First-principles data

compound, system, functional, remark, result
amorphous indium-zinc oxide (1:2 In:Zn), "O atom (neighbours Zn at 1.95 Å (which has 4 O), Zn at 1.96 Å (4 O), Zn at 2.06 Å (5 O), In at 2.08 Å (3 O); 4.86 Å from the defect) at an O vacancy holding one H (charge 0; as H on metal; the missing O was bonded to 3 Zn; nearest metals Zn at 1.6 Å, Zn at 1.7 Å, Zn at 2.8 Å, Zn at 3.1 Å and In at 3.2 Å)", HSE06 on r2SCAN geometries, a learned potential made the glass; this form is never the stable one in HSE06, s-orbital spin population in the atom's PAW sphere 0.005 electrons; p-orbital spin population in the atom's PAW sphere 0.069 electrons
wurtzite AlN co-doped with Sr (8.33% of cation sites) and Sn (8.33% of cation sites), "stress-free, one quasi-random Al40Sr4Sn4N48 cell", r2SCAN, not checked against measurements, a lattice parameter 3.210 angstrom; lattice constant c 5.139 angstrom
(31-40)-oriented 180° domain wall in GaN with the wurtzite structure, "an IDB* with a kink every 3½ cells, whose step moves those kinks, at +5% biaxial strain across the polar axis", r2SCAN+rVV10, this method missed its lab check, interfacial expansion normal to the DW 6 pm
"SiH₂Cl₂(ads) on TiSi₂(111) (C54 phase, Si-terminated, precovered with N(CH₃)₂ at 3.7 × 10¹⁴ cm⁻²)", 1.36 nm² cell, r2SCAN+rVV10//rev-vdW-DF2, the same calculation in rev-vdW-DF2 missed its lab check on clean surfaces; an adsorbed state may be short-lived; it may split as it lands; it binds differently on the clean surface, ΔΔE_ads vs. clean surface (positive = weaker binding) 0.11 eV